Calculated properties

crystal & space group & case & theory & remark & theoretical smallest direct gap [eV] & lab value \\
\hline
Cu$_{2}$MgSe$_{2}$SiTe$_{2}$ & Fmm2, No. 42 & - & PBEsol+SOC & - & 0.450 & - \\
CdO$_{6}$TeTi & P312, No. 149 & - & GW (G₀W₀@r2SCAN) & - & 4.668 & - \\
MgRuGe2O6 & C2/m & - & HSE03 & doubtful & 1.525 & - \\
ordered Mg$_{0.25}$Hg$_{0.75}$S$_{0.5}$Te$_{0.5}$ & Pm, No. 6 & - & mBJ & - & 0.517 & - \\
Br$_{3}$ClSn & Cc, No. 9 & - & HSE06+D3(BJ) & - & 2.854 & - \\
SZn & P3m1, No. 156 & - & r²SCAN & - & 2.738 & SZn (β, F-43m): band gap = 3.6 eV (0 K) \\
BeZnS2 & P3m1 & - & HSE06 & - & 4.353 & - \\
cubic double perovskite AlO$_{6}$Sr$_{2}$Ta & - & +1% (110) biaxial strain & HSE06 & - & 5.127 & - \\